Calculated properties

TiNi2Si2 (space group I4/mmm), P = 10 GPa by PBEsol+DMFT -> long-time d-shell moment in the paramagnet (maximum over sites) 0.149 μ_B, maximum instantaneous local moment of a d shell 1.632 μ_B, quasiparticle mass renormalization 1.210
Al3As2Sb (space group P3m1) by WC -> harmonic mean of the directional hole effective masses 0.226 m_0
Ti2Ru3Al (space group P4/mmm), +1.2% (001) biaxial strain by HSE06 -> strain energy 6.555 meV atom⁻¹, average in-plane stress (tensile positive) 5.954 GPa
HgInAsSe (space group R3m) by HSE06 -> calculated smallest direct gap 0.191 eV
AgInSiSe4 (space group I-4) by PBEsol -> B0 35 GPa
B3 beryllium sulphide, +3% (001) biaxial strain, out-of-plane dimension fixed by PBEsol -> lowest q = 0 optical phonon frequency ν_opt (minus sign if imaginary) 528.9 cm-1
Cd5STe3Se (space group P1) by Stillinger-Weber (force field) -> mean atomic volume 31 A^3/atom
Sr6SnS8 (space group Fm-3m) by PET-MAD-S 1.6 (machine-learned potential) -> polycrystalline longitudinal sound velocity 5.056 km/s, aggregate shear-wave velocity VS 2.971 km/s, Debye temperature from elastic constants 321.0 K